Simulation summary

r2SCAN+rVV10 run on ordered PtSSe0.5Te0.5 (space group P1), ordering with Cm symmetry, 54% of pairs unlike (remark: doubtful: it includes the strain energy of another functional's geometry) finished: ΔE relative to the Cm ordered structure (46% unlike pairs) = -10.81 meV atom⁻¹